crystal; case; functional; remark; result
amorphous Si₃N₄ with 4.3 NH₂ and 4.3 NH per 100 Å² of surface; "reaction [C2H3O2]* + TiCl4 → Cl* + [C2H3O2]TiCl3 at a full inhibitor layer of acetic acid (bound by AcOH + NH2* → C2H3O2* + NH3; 4.3 per nm²), cell footprint 1.16 nm²"; rev-vdW-DF2//r2SCAN+rVV10; "not checked against measurements; its edge-sharing tetrahedra may be unusually reactive; one patch of a glass that a learned potential made; the slab has a lower form"; "transition-state energy (relative to the separated reactants) 0.68 eV; activation barrier (from the adsorbed state) 1.47 eV; reaction energy (from the separated reactants to the separated products) 0.32 eV"
amorphous Al₂O₃ bearing 7.2 fluorine atoms per square nanometer; reaction F* + MoOCl4 → MoOFCl4* (bound by one of its O in the place of that F), cell footprint 1.11 nm²; r2SCAN+rVV10; "this method missed its lab check on barriers; one patch of a glass that a learned potential made; the slab has a lower form"; transition-state energy (relative to the separated reactants) -0.19 eV
methylated amorphous SiO2 (a model of SiOCH), with 2.8 Si-CH3 and 1.4 OH per nm²; "reaction O-H* + Ta(NMe2)5 → O-Ta(NMe2)4* + HNMe2 (Ta(NMe2)5 = pentakis(dimethylamido)tantalum) at a full inhibitor layer of acetic acid (bound by AcOH + OH* → C2H3O2* + H2O; 0.7 per nm²), 1.45 nm² cell"; r2SCAN+rVV10; "not checked against measurements; one patch of a glass that a learned potential made; the slab may have a lower form"; "transition-state energy (relative to the separated reactants) 0.30 eV; activation barrier (from the adsorbed state) 0.94 eV; shift of the transition-state energy by the inhibitor (inhibited less uninhibited surface, each at its best site) 1.18 eV; reaction energy (from the separated reactants to the adsorbed products) -1.06 eV; reaction energy (from the separated reactants to the separated products) -0.75 eV"
clean ruthenium (0001) surface; "reaction [C5H6O2]H* + HfCp(NMe2)3 → [C5H6O2]Hf(C5H5)(NMe2)2* + HNMe2 (HfCp(NMe2)3 = (cyclopentadienyl)tris(dimethylamido)hafnium) at a full inhibitor layer of acetylacetone (enol) (bound by Hacac → C5H7O2* + ½ H2; 2.5 per nm²), less one molecule per cell,, cell footprint 1.57 nm²"; r2SCAN+rVV10; not checked against measurements; "transition-state energy (relative to the separated reactants) -0.93 eV; activation barrier (from the adsorbed state) 0.28 eV; reaction energy (from the separated reactants to the adsorbed products) -1.31 eV; reaction energy (from the separated reactants to the separated products) -0.96 eV"
clean copper (111) surface; "reaction Hf(OtBu)4 → C16H35HfO4* + H* (by C-H scission; Hf(OtBu)4 = tetrakis(tert-butoxo)hafnium) at a full inhibitor layer of pyridine (bound by pyridine → C5H4N* + ½ H2; 4.7 per nm²), less one molecule per cell,, cell footprint 1.48 nm²"; r2SCAN+rVV10; not checked against measurements; "transition-state energy (relative to the separated reactants) 0.81 eV; activation barrier (from the adsorbed state) 1.78 eV; shift of the transition-state energy by the inhibitor (inhibited less uninhibited surface, each at its best site) 1.15 eV; reaction energy (from the separated reactants to the adsorbed products) 0.40 eV"
amorphous MoO₃ with 4.1 OH/nm² (model of the native oxide on Mo); "reaction O-H* + MoCl5 → O-MoCl4* + HCl at a full inhibitor layer of 3-hexyne (bound by hexyne + H* → C6H11*; 2.7 per nm²), less one molecule per cell,, cell footprint 1.46 nm²"; r2SCAN+rVV10; "not checked against measurements; from a constrained structure, not a true saddle; one patch of a glass that a learned potential made; the constraint may raise the top; the products lie above the transition state"; "transition-state energy (relative to the separated reactants) -0.48 eV; shift of the transition-state energy by the inhibitor (inhibited less uninhibited surface, each at its best site) -0.19 eV"
hydroxylated monoclinic ZrO2(-111), with 4.5 bridging OH per nm²; "reaction O-H* + Hf(NMe2)4 → O-Hf(NMe2)3* + HNMe2 (Hf(NMe2)4 = tetrakis(dimethylamido)hafnium) at a full inhibitor layer of aniline (bound by aniline + OH* → C6H6N* + H2O; 2.3 per nm²), 1.33 nm² cell"; optB88-vdW//r2SCAN+rVV10; "not checked against measurements; the top may be a constrained point on the way into the layer"; "transition-state energy (relative to the separated reactants) -0.92 eV; shift of the transition-state energy by the inhibitor (inhibited less uninhibited surface, each at its best site) 1.30 eV"
pristine TiN(100); "reaction [C6H6N]* + Ru(C6H6)(chd) → [C6H6N]Ru(C6H6)* + chd (Ru(C6H6)(chd) = (benzene)(1,3-cyclohexadiene)ruthenium) at a full inhibitor layer of aniline (bound by aniline → C6H6N* + ½ H2; 4.5 per nm²), cell footprint 1.78 nm²"; r2SCAN+rVV10; "not checked against measurements; from a constrained structure, not a true saddle"; "transition-state energy (relative to the separated reactants) 4.96 eV; activation barrier (from the adsorbed state) 5.54 eV"
amorphous WO₃ with 4.1 OH/nm² (model of the native oxide on W); "reaction MoCl5 → MoCl4* + Cl* at a full inhibitor layer of (dimethylamino)trimethylsilane (bound by SiMe3(NMe2) + H* → SiC3H9* + C2H7N; 2.7 per nm²), cell footprint 1.46 nm²"; rev-vdW-DF2//r2SCAN+rVV10; "not checked against measurements; a higher saddle may lie on the way; an unconfirmed saddle; one patch of a glass that a learned potential made"; "transition-state energy (relative to the separated reactants) 0.74 eV; activation barrier (from the adsorbed state) 1.18 eV; shift of the transition-state energy by the inhibitor (inhibited less uninhibited surface, each at its best site) 1.29 eV"
clean tungsten (110) surface; "reaction Hf(NMe2)4 → C8H23HfN4* + H* (by C-H scission; Hf(NMe2)4 = tetrakis(dimethylamido)hafnium) at a full inhibitor layer of iodoethane (bound by EtI → C2H4* + I* + ½ H2; 2.7 per nm²), cell footprint 1.48 nm²"; rev-vdW-DF2//r2SCAN+rVV10; "not checked against measurements; the inhibitors move aside, over an unknown barrier"; "transition-state energy (relative to the separated reactants) 0.60 eV; activation barrier (from the adsorbed state) 1.27 eV; shift of the transition-state energy by the inhibitor (inhibited less uninhibited surface, each at its best site) 3.64 eV; reaction energy (from the separated reactants to the adsorbed products) 0.06 eV"
Si(100)-2×1:H, with a single H on every dimer atom; reaction Si-H* + SnCl4 → Si-Cl* + SnHCl3, cell footprint 1.18 nm²; HSE06-D3(BJ)//r2SCAN+rVV10 with a ωB97M-V cluster correction; r2SCAN+rVV10 missed its lab check on barriers; transition-state energy (relative to the separated reactants) 0.68 eV
clean molybdenum (110) surface; "reaction C2H5O* + H2O → EtOH + OH* at a full inhibitor layer of ethanol (bound by EtOH → C2H5O* + ½ H2; 5.9 per nm²), cell footprint 1.54 nm²"; optB88-vdW//r2SCAN+rVV10; "r2SCAN+rVV10 missed its lab check on layers' densities and losses; a barrierless path may exist; the reference surface relaxed to a lower form"; transition-state energy (relative to the separated reactants) -0.46 eV
borophosphosilicate glass with three B and two P to 14 Si (modelled as Si28B6P4O75); reaction B-O + HCl → B-Cl + H-O of one molecule with one B-O bond, at one 1.35 Å bond picked as typical, with the attacked B bonded to 3 O, and the leaving O to 1 B and 1 Si at an angle of 142° to the bond; rev-vdW-DF2 on r2SCAN+rVV10 geometries; "barely checked against measurements; the glass is a bond-switching model; probably about 0.2 eV too low, to judge by coupled cluster on molecules; the highest of 2 saddles"; "transition-state energy (relative to the free gas and the empty glass) 1.42 eV; activation barrier (from the molecule's lowest state beside the bond) 1.53 eV"
amorphous Ta2O5 with 4.7 OH per nm², carrying the product of O-H* + Ru(EtCp)2 → O-Ru(EtCp)* + EtCpH; reaction Ru(EtCp)* + H2 → RuH(EtCp)* + H* (with that H on an atom that held the fragment), 1.27 nm² cell; r2SCAN+rVV10; "not checked against measurements; one patch of a glass that a learned potential made; the slab has a lower form"; "transition-state energy (relative to the separated reactants) 0.75 eV; reaction energy (from the separated reactants to the adsorbed products) 0.16 eV"
amorphous HfO2 with 6.7 OH per nm²; "reaction O-H* + Hf(MeCp)2Me2 → O-Hf(MeCp)Me2* + MeCpH (Hf(MeCp)2Me2 = dimethylbis(methylcyclopentadienyl)hafnium) at a full inhibitor layer of aniline (bound by aniline + OH* → C6H6N* + H2O; 4.2 per nm²), less one molecule per cell,, 1.19 nm² cell"; optB88-vdW//r2SCAN+rVV10; "not checked against measurements; a surface atom is drawn up, over an unknown barrier; an unconfirmed saddle; one patch of a glass that a learned potential made"; "transition-state energy (relative to the separated reactants) 1.69 eV; activation barrier (from the adsorbed state) 2.74 eV; shift of the transition-state energy by the inhibitor (inhibited less uninhibited surface, each at its best site) 1.90 eV"
amorphous SiO₂ network averaging 1/6 OH group per Si atom (model stoichiometry Si₃₆O₇₅H₆); reaction Si-OH + H2O → Si-OH + H2O of one molecule with one Si-OH bond, at one 1.61 Å bond in a linkage with Si–O–H angle 120°, chosen for a low saddle-point energy, nearest neighbours 4 O for the attacked Si and 1 H plus 1 Si for the leaving O; rev-vdW-DF2 on r2SCAN+rVV10 geometries; "barely checked against measurements; the glass is a bond-switching model; probably about 0.2 eV too low, to judge by coupled cluster on molecules"; "transition-state energy (relative to the free gas and the empty glass) 0.62 eV; activation barrier (from the molecule's lowest state beside the bond) 1.45 eV"
OH-terminated disordered RuO₂ layer on Ru(0001) at 3.8 OH/nm², modelling native ruthenium oxide; "reaction O-[C4H12NSi]* + MoCl5 → O-MoCl4* + [C4H12NSi]Cl* at a full inhibitor layer of bis(dimethylamino)dimethylsilane (bound by SiMe2(NMe2)2 + H* → SiC4H12N* + C2H7N; 1.9 per nm²), less one molecule per cell,, cell footprint 1.57 nm²"; rev-vdW-DF2//r2SCAN+rVV10; "not checked against measurements; a lower path may exist; from a constrained structure, not a true saddle; its electronic state is in doubt; one patch of a glass that a learned potential made"; "transition-state energy (relative to the separated reactants) 2.36 eV; activation barrier (from the adsorbed state) 5.06 eV"